Computed values

orthorhombic NiLa$_{5}$Te$_{2}$ (#55), (100) face, 8.1-Å-thick slab by HISS → vacuum work function 2.75 eV
tetragonal Co$_{3}$Fe$_{13}$ (#123) by DFT (LDA) → net magnetic moment μ 2.26 μ_B/atom
orthorhombic Zn$_{2}$PdLaSi (#44) by MGGAC → calculated band gap E$_{g}$ 0.00 eV
LiMnF4 (P21/c), (110) surface, 8.5 Å film by DFT-HSE06 → E$_{vac}$ − E$_{CBM}$ 4.83 eV
monoclinic Al$_{2}$In$_{3}$P$_{3}$Sb$_{2}$ (#8) by PBEsol+D3(BJ) (remark: doubtful) → hole effective mass (harmonic mean over directions) 0.122 mₑ
cubic ZrRb$_{2}$Br$_{6}$ (#225), (111) face, 12.3-Å-thick slab by DFT-r2SCAN → E$_{surf}$ 0.07 J m⁻²
ullmannite-type BiIrTe, (001) face, 13.0-Å-thick slab by DFT-r2SCAN → valence band maximum below the vacuum level 4.74 eV
tetragonal GaRh$_{2}$LaGe (#107) by r²SCAN+SOC → density of states within about 0.4 eV of the Fermi energy 0.473 states/eV per atom
trigonal Al$_{2}$LaC$_{2}$ (#164), (10-11) face, 11.0-Å-thick slab by PBEsol+SOC → density of states within about 0.2 eV of the Fermi energy 0.279 states/eV per atom
orthorhombic ordered SnS$_{0.5}$Te$_{0.5}$ (#26), (010) face, 9.2-Å-thick slab by DFT-PBEsol → E$_{vac}$ − E$_{CBM}$ 4.30 eV
Ir4Bi4Te3S (R3) by MS2 (remark: doubtful: it includes the strain energy of another functional's geometry) → formation energy referenced to the P213 phases of IrBiTe and IrBiS 39.35 meV/atom
tetragonal Sn$_{2}$TiBaO$_{6}$ (#99) by DFT-PBEsol → calculated band gap E$_{g}$ 1.32 eV
Na3Sr3AsSb2 (P-62m) by DFT-r2SCAN → volume 30.5 Å³/atom
monoclinic MoZrTi$_{2}$Se$_{8}$ (#12) by DFT-r2SCAN → net magnetic moment μ 0.17 μ_B/atom
tetragonal Al$_{2}$Mo$_{2}$Ti (#127), neutral B at an interstitial site, 30-atom host supercell by r²SCAN-L → density of states within about 0.4 eV of the Fermi energy 0.495 states/eV per atom
cubic TcLiF$_{6}$ (#225), neutral Tc-on-Li antisite, 32 atoms per supercell, pure elements as reference by DFT-r2SCAN → formation energy 3.63 eV
tetragonal Al$_{2}$ZnSc$_{2}$ (#127), Ga at the Al position, 1 out of 16 by DFT (LDA) → density of states within about 0.4 eV of the Fermi energy 0.548 states/eV per atom
orthorhombic Al$_{4}$Ba$_{3}$ (#71), (100) face, 11.4-Å-thick slab by DFT-HSE06 → density of states within about 0.2 eV of the Fermi energy 0.847 states/eV per atom
tetragonal Ni$_{3}$Cr (#123) by DFT-r2SCAN → density of states within about 0.4 eV of the Fermi energy 1.364 states/eV per atom
rhombohedral Ag$_{3}$K$_{3}$As$_{2}$ (#166) by PET-OMat-S (machine-learned potential) → Voigt–Reuss–Hill shear modulus 8.53 GPa, Hill-averaged Young's modulus 22.70 GPa, elastic stiffness c11 37.01 GPa, elastic stiffness c12 10.19 GPa, elastic stiffness c13 16.33 GPa, elastic stiffness c33 43.01 GPa
rhombohedral Te$_{2}$As$_{2}$S (#166), two-dimensional (2D) nanosheet, 2-layer by vdW-DF-cx → E$_{vac}$ − E$_{CBM}$ 4.15 eV
Ag3In (Pmmn), (100) surface, 4.7 Å film by PET-OMat-S (machine-learned potential) → E$_{surf}$ 0.60 J m⁻²
tetragonal SnCuCa (#129), (100) face, 8.9-Å-thick slab by r²SCAN+D3(BJ)-ATM → density of states within about 0.2 eV of the Fermi energy 0.632 states/eV per atom
calcium peroxide, (001)-oriented film, thickness ~14 Å, Mg replacing the outermost Ca atoms by DFT (LDA) → E$_{vac}$ − E$_{CBM}$ 3.89 eV
MgZn2SnSe4 (I-42m) by DFT-r2SCAN (remark: doubtful: the cell is unstable against strain in DFT) → elastic stiffness c11 59.63 GPa, elastic stiffness c12 45.23 GPa, elastic stiffness c13 44.69 GPa, elastic stiffness c33 68.04 GPa, elastic stiffness c44 -38.71 GPa
Mg3RuPd2Sn3 (P-62m), (10-10) surface, 19.7 Å film by r²SCAN+SOC (remark: doubtful: it includes the strain energy of another functional's geometry) → E$_{surf}$ 1.10 J m⁻²
tetragonal Cu$_{6}$Sr$_{2}$As$_{5}$ (#139), neutral vacant Cu site (4-fold site), 26 atoms per supercell, pure elements as reference by DFT-HSE06 (remark: doubtful: it includes the strain energy of another functional's geometry) → formation energy 0.23 eV
monoclinic Ga$_{3}$InAsSb$_{3}$ (#8) by DFT-PBEsol → formation energy 0.01 eV atom⁻¹
tetragonal NbTaTi (#107) by DFT-r2SCAN → density of states within about 0.2 eV of the Fermi energy 1.768 states/eV per atom, mean magnitude of the group velocity on the Fermi surface 3.243 10⁵ m/s
tetragonal iron trigallide (#136), Hg at the Ga position (3-fold site), 1 out of 24 by r²SCAN+rVV10 (remark: doubtful) → M$_{tot}$ per cell 1 μB, maximum local spin moment 0.971 μB
In4PAs2Sb (I-42m), (100) surface, 12.3 Å film by DFT-PBEsol → vacuum work function 4.69 eV
HfMnO4 (P2/c), (010) surface, 5.1 Å film by DFT-PBEsol (remark: not the ground state) → maximum local spin moment 2.343 μB